Within dielectric-dependent range-separated hybrid r2SCAN, substitutional Mg on the Ga site in freestanding GaS monolayer (remark: such values missed their lab check) is found to have a transition level ε(1+/0) measured from the VBM of 1.26 eV, a transition level ε(1+/0) measured down from the CBM of 3.04 eV, a (+1/0) charge transition level relative to the vacuum level of -6.08 eV, a transition level ε(0/1-) measured from the VBM of 1.96 eV, a transition level ε(0/1-) measured down from the CBM of 2.34 eV and a (0/-1) charge transition level relative to the vacuum level of -5.38 eV.
Within PBE0-D3(BJ), the gas-phase reaction Sc(vinyl)3 → ScH(vinyl)2 + C2H2 (remark: not checked against measurements; the saddle lies below the separated products) is found to have an enthalpy of activation at 298 K (one step) of 156.6 kJ/mol and a one-step entropy change on activation at 298 K and 1 bar of -5 J/(mol K).
An ordered monolayer of the silanetriol C4H12O3Si (O-H* + R-Si(OH)3 → O-Si(OH)2R* + H2O, R = butyl) on α-cristobalite SiO2(101) slab with a single-silanol surface coverage of 4.9 per nm² (Γ = 4.9 molecules nm⁻², 2/cell) was studied in BEEF-vdW on rev-vdW-DF2 geometries (remark: this kind of calculation missed its lab check; such changes were mostly too negative; the silanes aren't cross-linked), where its change in work function after coating, taken as the vacuum-level step with band bending neglected equals -0.17 eV.
(CH3)3CNH on Si-terminated Mo3Si(110) was studied in optB88-vdW//rev-vdW-DF2 (remark: the same calculation in rev-vdW-DF2 missed its lab check), where its E_f [CH4(g)/NH3(g)/H2(g) reference] equals 1.46 eV.